B₄BiAsSb₂ (space group Amm2, orthorhombic)
functional: MACE-MPA-0 (machine-learned potential)
minimum optical phonon frequency ω_min at the Γ point (imaginary modes negative): 80.00 cm⁻¹

In₈Al₂P₈BiSb (space group Pm, monoclinic)
functional: PET-MAD-S 1.6 (machine-learned potential)
minimum optical phonon frequency ω_min at the Γ point (imaginary modes negative): 29.40 cm⁻¹

B2 RuGa, -0.75% isotropic strain within the (001) plane
functional: PBEsol
minimum optical phonon frequency ω_min at the Γ point (imaginary modes negative): 225.5 cm⁻¹

Ir₁₀CuPd (space group P6̄m2, hexagonal)
functional: MACE-MPA-0 (machine-learned potential)
minimum optical phonon frequency ω_min at the Γ point (imaginary modes negative): 20.29 cm⁻¹

Cr₃Pt₅ (space group P4/mmm, tetragonal)
functional: PET-OMat-S (machine-learned potential)
remark: doubtful: it relaxed to a cell whose proportions differ from the given one's by over 8%
minimum optical phonon frequency ω_min at the Γ point (imaginary modes negative): 42.44 cm⁻¹

WTa2Si2C5 (space group R3m)
functional: PET-OMAD-S (machine-learned potential)
minimum optical phonon frequency ω_min at the Γ point (imaginary modes negative): 48.07 cm⁻¹

LiZr2Mo (space group P4/mmm)
functional: PET-OMat-S (machine-learned potential)
minimum optical phonon frequency ω_min at the Γ point (imaginary modes negative): 79.86 cm⁻¹

AgLaPt₂Al₂ (space group P3̄m1, trigonal)
functional: PET-MAD-S 1.6 (machine-learned potential)
minimum optical phonon frequency ω_min at the Γ point (imaginary modes negative): 73.69 cm⁻¹

C₆H₁₈N₈O₆Se₂ (space group P1̄, triclinic)
functional: rVV10
minimum optical phonon frequency ω_min at the Γ point (imaginary modes negative): 41.39 cm⁻¹

CH₈N₄O₄Se (space group P1̄, triclinic)
functional: rVV10
minimum optical phonon frequency ω_min at the Γ point (imaginary modes negative): 48.28 cm⁻¹

Cu₂CdSiSeS₃ (space group P1, triclinic)
functional: SevenNet-l3i5 (machine-learned potential)
minimum optical phonon frequency ω_min at the Γ point (imaginary modes negative): 53.59 cm⁻¹

MgSc₂SiSe₆ (space group R3̄, rhombohedral)
functional: SevenNet-l3i5 (machine-learned potential)
minimum optical phonon frequency ω_min at the Γ point (imaginary modes negative): 89.09 cm⁻¹